Simulation summary

With PBEsol+D3, we obtain for triclinic CuH12N2O6Sn in P-1 (under biaxial strain of -3% in the (100) plane) an electron effective mass m* of 2.87 m_e.

Calculations on trigonal AlBN3Sc in P3m1 with rev-vdW-DF2 (remark: doubtful) yield an electron effective mass m* of 2.24 m_e.

Calculations on rhombohedral Al2LaO6Y in R32 with PBEsol yield an electron effective mass m* of 1.25 m_e.

Calculations on monoclinic Al4CdO7 in C2/c (under uniaxial strain of +1.2% in the [100] direction) with WC yield an electron effective mass m* of 0.40 m_e.

With RPBE, we obtain for orthorhombic BaO6SrZr2 in Amm2 an electron effective mass m* of 0.54 m_e.

With WC, we obtain for 2H-aluminum nitride an electron effective mass m* of 0.29 m_e.

With PBE+D3(BJ), we obtain for AgPO2H2 in C2/m an electron effective mass m* of 0.73 m_e.

Calculations on monoclinic Al2AsGa2P3 in Cm (uniaxial [001] strain of +1.5%, laterally clamped) with PBE yield an electron effective mass m* of 0.13 m_e.

With LDA, we obtain for hexagonal SbI3 (antimony triiodide) in P63 (under uniaxial strain of -3.6% in the [11-20] direction) (remark: doubtful) an electron effective mass m* of 0.48 m_e.

With LDA, we obtain for tetragonal CdHg2Mg2Se5 in I-4m2 an electron effective mass m* of 0.05 m_e.

Calculations on monoclinic In6S3Se2Te in Cm (under uniaxial strain of -1.2% in the [100] direction) with r2SCAN+D3(BJ) yield an electron effective mass m* of 0.13 m_e.

With PBE, we obtain for a two-dimensional structure of GeS (germanium monosulfide) an electron effective mass m* of 0.31 m_e.

With LDA, we obtain for a two-dimensional structure of SSb8Se6Te5 (isotropic in-plane strain of +2%) an electron effective mass m* of 0.19 m_e.

Calculations on orthorhombic AlB3N3P in Pmm2 with PBE+D3(BJ) (remark: doubtful) yield an electron effective mass m* of 0.57 m_e.

Calculations on rhombohedral AlCdInO4 in R3m (under uniaxial strain of -2% in the [0001] direction) with PBE (remark: doubtful: the differences between the cells may be largely numerical noise or rounding) yield an electron effective mass m* of 0.22 m_e.

Calculations on tetragonal GeSi9 in I-4 with PBE (remark: doubtful) yield an electron effective mass m* of 0.27 m_e.